Simulation summary

r2SCAN meta-GGA run on Co host with S solute at T = 700 K finished: GB segregation free energy = -1.276 eV, ΔE_seg (deepest site) = -1.806 eV, ΔV per solute atom = 1.982 Å^3
r2SCAN meta-GGA run on Au host with O solute at T = 550 K finished: GB segregation free energy = -0.515 eV, ΔE_seg (deepest site) = -0.708 eV, ΔV per solute atom = 15.375 Å^3
r2SCAN meta-GGA run on Na impurity in HCP Co at T = 600 K finished: GB segregation free energy = -0.733 eV, ΔE_seg (deepest site) = -0.807 eV, ΔV per solute atom = 6.952 Å^3
r2SCAN meta-GGA run on Ru host with Li solute at T = 700 K finished: GB segregation free energy = -0.569 eV, ΔE_seg (deepest site) = -0.836 eV, ΔV per solute atom = -1.197 Å^3